NpB12 (Fm-3m), (001) slab, 11.1 Å film; PBEsol; surface energy σ: 4.11 J m-2
NbTlNa2O4 (I-42m), (100) slab, 8.8 Å film; r2SCAN (remark: doubtful: it includes the strain energy of another functional's geometry); surface energy σ: 0.57 J m-2
NiFe3Mn (I4mm), (100) slab, 9.7 Å film; MEAM (force field); surface energy σ: 2.20 J m-2
LaBaNO (R3m), (11-20) slab, 5.7 Å film; r²SCAN+rVV10; surface energy σ: 1.31 J m-2
Au2MgSrGe2 (P-3m1), (11-20) slab, 4.4 Å film; TM (remark: doubtful: it includes the strain energy of another functional's geometry); surface energy σ: 0.98 J m-2
La3Co3Sb (P63/m), (0001) surface, 6.4 Å film; PBEsol; surface energy σ: 1.06 J m-2
ZnIrCa4 (C2/c), (001) slab, 11.0 Å film; LDA; surface energy σ: 1.13 J m-2
AgAu (Imma), (001) slab, 12.1 Å film; MS-B86bl (remark: doubtful: it includes the strain energy of another functional's geometry); surface energy σ: 0.96 J m-2
BaAu (Pnma), (100) surface, 8.3 Å film; rMS-RPBEl (remark: doubtful: it includes the strain energy of another functional's geometry); surface energy σ: 0.47 J m-2
Hg2SSe (I-42d), (110) slab, 10.6 Å film; Stillinger-Weber (force field); surface energy σ: 0.59 J m-2
Zr6NbRh5 (Immm), (001) surface, 6.9 Å film; r2SCAN; surface energy σ: 1.68 J m-2
AuPdBa4 (C2/c), (001) slab, 6.4 Å film; r2SCAN; surface energy σ: 0.33 J m-2
TaPtNiCu (I-4m2), (100) surface, 3.8 Å film; EAM (force field); surface energy σ: 2.24 J m-2
TiMnF6 (Fm-3m), (001) slab, 15.8 Å film; r²SCAN+rVV10; surface energy σ: 0.37 J m-2
Ga2NiRuLa (P4/nmm), (100) slab, 8.7 Å film; HSE06 (remark: doubtful: it includes the strain energy of another functional's geometry); surface energy σ: 1.39 J m-2
YBaNO (Pca21), (110) slab, 10.9 Å film; HISS (remark: doubtful: it includes the strain energy of another functional's geometry); surface energy σ: 0.70 J m-2
Al2MnGe (Cmcm), (001) slab, 3.9 Å film; PBEsol; surface energy σ: 1.80 J m-2
RhTi (Cmcm), (001) slab, 8.5 Å film; MACE-MPA-0 (machine-learned potential); surface energy σ: 1.87 J m-2
La5As4Bi (I4/mmm), (110) slab, 9.3 Å film; r2SCAN; surface energy σ: 0.57 J m-2
VS (Pnma), (110) surface, 8.3 Å film; HSE06 (remark: doubtful: it includes the strain energy of another functional's geometry); surface energy σ: 1.46 J m-2
CaSrSi4 (I-4m2), (100) slab, 10.8 Å film; HSE06 (remark: doubtful: it includes the strain energy of another functional's geometry); surface energy σ: 0.80 J m-2
AlGaBa (P4/nmm), (100) slab, 8.9 Å film; SCAN+rVV10 (remark: doubtful: it includes the strain energy of another functional's geometry); surface energy σ: 0.87 J m-2
W3GeSi5 (I4mm), (110) surface, 6.8 Å film; PET-MAD-S 1.6 (machine-learned potential); surface energy σ: 2.13 J m-2
Pt2Co5 (C2/m), (001) slab, 11.4 Å film; r2SCAN; surface energy σ: 2.03 J m-2